{"compound": "ordered Na0.5Li0.5AlSe2", "space_group": "I-4", "method": "DFT (PBEsol)", "hole effective mass (harmonic mean over directions) [m0]": 0.614, "G_Hill [GPa]": 11.53, "aggregate Young's modulus Y (VRH) [GPa]": 31.08, "highest Γ-point phonon frequency of the simulation cell [1/cm]": 372.8, "Hill-averaged Poisson ratio": 0.347, "longitudinal wave velocity of the polycrystalline aggregate [km s⁻¹]": 3.829}
{"compound": "TaRb2FrTe4", "space_group": "I-42m", "method": "DFT (r2SCAN)", "hole effective mass (harmonic mean over directions) [m0]": 0.919}
{"compound": "CaZnCdTeO6", "space_group": "R3", "method": "DFT (r2SCAN)", "hole effective mass (harmonic mean over directions) [m0]": 2.973, "ΔH_mix relative to CaZn2TeO6 (R3) and CaCd2TeO6 (R3) [meV atom⁻¹]": 34.85}
{"compound": "GaSiO3", "space_group": "P-31m", "method": "SCAN+rVV10", "hole effective mass (harmonic mean over directions) [m0]": 1.108}
{"compound": "RhClI2", "space_group": "C2/m", "method": "MS0", "hole effective mass (harmonic mean over directions) [m0]": 1.490}
{"compound": "KRb3Li4Te4", "space_group": "I4mm", "method": "AK13", "remark": "doubtful", "hole effective mass (harmonic mean over directions) [m0]": 1.262}
{"compound": "CaRbCsH4", "space_group": "Cmcm", "method": "DFT (r2SCAN)", "hole effective mass (harmonic mean over directions) [m0]": 1.329, "ΔH_mix relative to Cs2CaH4 (I4/mmm) and Rb2CaH4 (I4/mmm) [meV atom⁻¹]": 3.678}
{"compound": "ScLuC3N6", "space_group": "R3", "method": "DFT-LDA", "hole effective mass (harmonic mean over directions) [m0]": 1.041}
{"compound": "Ca2CdI6", "space_group": "C2/m", "method": "rVV10", "hole effective mass (harmonic mean over directions) [m0]": 0.576, "G_Hill [GPa]": 8.30, "aggregate Young's modulus Y (VRH) [GPa]": 21.46, "Hill-averaged Poisson ratio": 0.293}
{"compound": "SrMg2P2O8", "space_group": "P-3", "method": "HSE12s", "remark": "doubtful", "hole effective mass (harmonic mean over directions) [m0]": 4.668}
{"compound": "AlBSb2", "space_group": "I-42d", "method": "LAK", "hole effective mass (harmonic mean over directions) [m0]": 0.333}
{"compound": "ScLu2Mg3N3O3", "space_group": "C2/m", "method": "HLE16", "hole effective mass (harmonic mean over directions) [m0]": 0.394}
{"compound": "KBiSTe", "space_group": "R3m", "method": "r2SCAN+D3(BJ)+SOC", "remark": "doubtful", "hole effective mass (harmonic mean over directions) [m0]": 0.346}
{"compound": "AuCuCs2Cl6", "space_group": "I4/mmm", "method": "PBEsol+U", "hole effective mass (harmonic mean over directions) [m0]": 0.635}
{"compound": "BiSbS2I2", "space_group": "Pmn21", "system": "sheet, 2 layers", "method": "DFT-LDA", "remark": "doubtful", "hole effective mass (harmonic mean over directions) [m0]": 3.681}
{"compound": "Sc2AsPO8", "space_group": "Amm2", "method": "DFT (r2SCAN)", "remark": "doubtful", "hole effective mass (harmonic mean over directions) [m0]": 3.706}